First-principles data

Crystal; Space group; Case; Theory; Remark; Result
AlMn₂B₂ MAB phase; -; +2% biaxial strain in the (001) plane; r2SCAN+rVV10; -; magnetic moment 0.21 μB per atom
Ni3Cu; P4/mmm; -; HSE06; -; lowest optical phonon at the zone centre (negative if imaginary) 142.0 cm⁻¹
tetragonal In₂Rh; I4/mcm, No. 140; -; HSE06; -; volume 20.1 Å³ per atom
orthorhombic NiPtGeSi; Pmn2₁, No. 31; -; HSE06; -; density of states within about 0.2 eV of the Fermi level 0.230 states/eV per atom
rhombohedral SnAl₂SrO₆; R3, No. 146; -; PBEsol; -; "shear modulus (Hill average) 94.29 GPa; Young's modulus (Hill average) 237.1 GPa; elastic constant C11 343.2 GPa; elastic constant C12 123.4 GPa; elastic constant C13 70.57 GPa; elastic constant C33 269.9 GPa"
tetragonal AgPt₅; P4/mmm, No. 123; -; HSE06; -; lowest optical phonon at the zone centre (negative if imaginary) 39.95 cm⁻¹
orthorhombic In₄SiGeS₂Te₄; Amm2, No. 38; at 0.5 GPa; OFR2; -; density of states within about 0.4 eV of the Fermi level 0.390 states/eV per atom
omeiite (OsAs₂); -; -; SevenNet-l3i5 (machine-learned potential); -; formation energy -0.23 eV per atom
rhombohedral CuPd₃Ca₂; R3̄m, No. 166; -; MACE-MPA-0 (machine-learned potential); -; bulk modulus 78 GPa
orthorhombic LaSe₂; Immm, No. 71; +1.5% biaxial strain in the (010) plane; vdW-DF3-opt2; -; "energy relative to the unstrained cell 3.204 meV/atom; mean in-plane stress, positive in tension 1.207 GPa"
Hf3Te2; I4/mmm; -; HSE06+D3(BJ); -; density of states within about 0.2 eV of the Fermi level 0.300 states/eV per atom
cubic Mg₆GeO₈; Fm3̄m, No. 225; -; TASK; -; calculated smallest direct gap 6.546 eV
rhombohedral PbTiZn₂O₆; R3, No. 146; -; PBEsol; doubtful; hole mass (harmonic mean over directions) 2.301 m_e
monoclinic AlInRb₂S₄; P2/m, No. 10; -; LDA; -; electron effective mass 0.34 electron masses
rhombohedral double perovskite BiBa₂SbO₆; -; -1% biaxial strain in the (0001) plane; PBEsol; -; static dielectric constant 32.4
hexagonal Ni₃N; P6₃22, No. 182; +2.4% biaxial strain in the (10-10) plane; r²SCAN; without LO-TO splitting; highest zone-center phonon 622 cm⁻¹
Ba2Sr2AsSbBr2; P2/m; -; HSE06; -; "lattice constant a 8.208 Å; lattice constant b 4.796 Å; lattice constant c 8.299 Å; density 4.329 g/cm³; mean distance to the nearest neighbour 3.264 Å; β of the conventional cell 108.8 °"
rhombohedral HfMnF₆; R3̄, No. 148; -; r²SCAN; -; "mean distance to the nearest neighbour 2.014 Å; mean distance from the Hf site to its 6 nearest neighbours 2.001 Å"
monoclinic Be₂Si₂As₃P; C2, No. 5; -; SOGGA; -; electron effective mass 0.34 electron masses
Mo2RuCu; Cmmm; on the lattice of Ta2RuCu; r²SCAN; -; "density of states within about 0.2 eV of the Fermi level 0.856 states/eV per atom; mean Fermi velocity 3.697 10⁵ m/s; Drude plasma energy (mean over directions) 5.384 eV; resistivity times mean free path, ρλ (mean over directions) 8.208 10⁻¹⁶ Ω m²"
orthorhombic Ni₃Pd₂CrP₃; Amm2, No. 38; -; PBEsol+DMFT; -; calculated band gap 0.00 eV
trigonal SnHfSe₂Te₂; P3̄m1, No. 164; -2.4% uniaxial strain along [0001]; HSE06+D3(BJ); -; lowest optical phonon at the zone centre (negative if imaginary) 33.64 cm⁻¹
CaAuMnSi2; I-4m2; -; HSE03; without LO-TO splitting; highest zone-center phonon 426 cm⁻¹
tetragonal Ga₂ZnCuLa; I4̄m2, No. 119; -; r²SCAN; -; "lattice constant a 4.296 Å; lattice constant c 10.25 Å; density 7.148 g/cm³; mean distance to the nearest neighbour 2.666 Å"
orthorhombic B₅N₂P₂As; Imm2, No. 44; -; r²SCAN; -; formation energy -0.24 eV per atom
tetragonal Zn₂CdMgS₄; P4̄2m, No. 111; -; PET-OMAD-S (machine-learned potential); -; lowest optical phonon at the zone centre (negative if imaginary) 67.13 cm⁻¹
NaKAuAs; Ama2; -; HSE06; without LO-TO splitting; highest zone-center phonon 220 cm⁻¹
orthorhombic ZnCu₂SiS₂Se₂; Fmm2, No. 42; at 4 GPa; HSE06; -; volume 18.9 Å³ per atom
tetragonal ZnPd₆Hf; P4/mmm, No. 123; -0.75% biaxial strain in the (001) plane; PBEsol; -; lowest optical phonon at the zone centre (negative if imaginary) 103.1 cm⁻¹
tetragonal AlCs₂F₅; P4/mmm, No. 123; -; HSE06; -; calculated band gap 7.66 eV
hexagonal Ca₃BPO₃; P6₃/mmc, No. 194; -; MACE-MPA-0+D3(BJ) (machine-learned potential); -; "shear modulus (Hill average) 43.16 GPa; Young's modulus (Hill average) 105.9 GPa; elastic constant C11 152.6 GPa; elastic constant C12 40.26 GPa; elastic constant C13 21.97 GPa; elastic constant C33 115.7 GPa"
orthorhombic MgCd₄Se₄Te; Imm2, No. 44; -; r2SCAN+rVV10; -; formation energy -0.80 eV per atom